beta-Si$_3$N$_4$ (0001) (clean surface), surface Si atom (bonded to 3 N, and to C of the adsorbate; 0.2 Å below the adsorbate-free surface's top heavy atom; Si-N 1.62 to 1.88 Å, Si-adsorbate C 1.92 Å) beside reacted SiMe3(NMe2) (split into C4H11NSi (on N and Si), H (on N) and CH3 (on Si)), coverage 0.67 per nm² | PBEsol ΔSCF on r²SCAN+rVV10 geometries (remark: its lab check passed, but had no case like this; the surface is metastable, as it has a lower form; other products may be lower) | Si 2p3/2 XPS binding energy referred to the vacuum level of the surface before adsorption and calibrated to a single measured peak: 106.21 eV | ΔE$_B$(Si 2p3/2) relative to the substrate line: -0.52 eV
Al,Ce-codoped polar orthorhombic (Pca2_1) HfO$_2$ with Al on 6.25% and Ce on 3.12% of the cation sites and compensating vacancies on 1.56% of the O sites, stress-free, one quasi-random Hf29Al2CeO63 cell | HSE06 (remark: not checked against measurements) | computed bandgap (counting any defect levels): 3.66 eV
a-InGaZnO$_4$ (cooling rate 3 K/ps), Zn atom (bonded to 4 O at 1.90 to 2.11 Å), defect-free, quenched sample 1 | r²SCAN with semicore states (remark: such values missed their lab check; a learned potential made the glass) | C_Q(⁶⁷Zn): 27.0 MHz
gas-phase dissociative electron attachment e⁻ + AlH2(hmds) → AlH(hmds)⁻ + H, hmds: bis(trimethylsilyl)amido | PBE0-D3(BJ)//ωB97X-D3(BJ) (remark: not checked against measurements) | thermodynamic threshold energy at 0 K: 2.18 eV
alpha-Ga$_2$O$_3$, interstitial As atom | HSE06 (remark: a lower state may be missing; the guest may have taken a host atom's site; this method missed its lab check) | maximum stable charge state: 5 e
freestanding Hf$_{0.5}$Zr$_{0.5}$O$_2$ membrane with (001) faces and 6 cation layers, derived from the tetragonal P42/nmc polymorph, indexed on a 3.6 × 3.6 × 5.2 Å cell, Hf and Zr in alternate planes, in-plane lattice relaxed, with areas as cut, bare | HSE06 on r²SCAN+rVV10 geometries (remark: not checked against measurements) | parent-crystal ΔE vs. bulk monoclinic (P21/c): 124.3 meV per cation
ZrO$_2$ in the monoclinic P21/c phase with cation-site fractions of 12.5% La and 6.25% Ge and a compensating O-site vacancy fraction of 3.12%, stress-free, one quasi-random Zr26La4Ge2O62 cell | HSE06 (remark: not checked against measurements; the monoclinic phase is strongly distorted) | smallest pseudocubic lattice constant: 5.196 Å | median of the three pseudocubic lattice parameters: 5.227 Å | longest pseudocubic lattice parameter: 5.390 Å
amorphous In-Ga-Zn oxide (In:Ga:Zn = 1:1:4), Zn atom (bonded to 4 O at 1.92 to 2.00 Å), defect-free, quenched sample 4 | r²SCAN with semicore states (remark: such values missed their lab check; a learned potential made the glass) | C_Q(⁶⁷Zn): -14.3 MHz